{"compound": "Ba₂Ga₃Al₄Ge", "space_group": "No. 115", "method": "r2SCAN", "density of states within about 0.2 eV of the Fermi level [states/eV per atom]": 0.200}